{"compound": "chalcopyrite silver aluminum diselenide", "space_group": "I-42d, no. 122", "system": "Na_Al, with 25% sodium", "method": "mBJ", "remark": "doubtful", "total spin moment per cell [μB]": 2, "maximum local spin moment [μB]": 0.297}
{"compound": "CsCl-type cobalt monosilicide", "system": "Nb_Co, with 25% niobium", "method": "DFT (LDA)", "remark": "doubtful", "total spin moment per cell [μB]": 0.000, "maximum local spin moment [μB]": 0.000}
{"compound": "RbFeSe2", "space_group": "C2/c, no. 15", "system": "neutral V_Rb, cell size N_atoms = 32", "method": "hybrid DFT (HSE06)", "remark": "doubtful", "total spin moment per cell [μB]": 0.494, "maximum local spin moment [μB]": 3.632}
{"compound": "Sc3IrO6", "space_group": "R-3, no. 148", "system": "neutral V_Ir (site 2 of 2), cell size N_atoms = 40", "method": "DFT (PBEsol)", "remark": "doubtful: two programs disagree under PBEsol", "total spin moment per cell [μB]": 3}
{"compound": "Ga2Ti2O7", "space_group": "P21/c", "system": "neutral Ga-on-Ti antisite, 44-atom cell", "method": "TM", "total spin moment per cell [μB]": 0.936, "maximum local spin moment [μB]": 0.393}
{"compound": "In5GaP5Sb", "space_group": "Pmm2, no. 25", "system": "neutral V_In (site 2 of 5), cell size N_atoms = 24", "method": "DFT (PBEsol)", "remark": "doubtful", "total spin moment per cell [μB]": 0.250, "maximum local spin moment [μB]": 0.029}
{"compound": "BiSeO", "space_group": "I4/mmm", "system": "P substituting for Se, 1 in 10", "method": "DFT (PBEsol)", "remark": "doubtful: the moment doesn't fit the electron count, so bands are partly filled on this k-mesh", "total spin moment per cell [μB]": 0.886, "maximum local spin moment [μB]": 0.141}
{"compound": "KRhO2", "space_group": "R-3m", "system": "N substituting for O, 7.14% N", "method": "DFT (LDA)", "total spin moment per cell [μB]": 1, "maximum local spin moment [μB]": 0.290}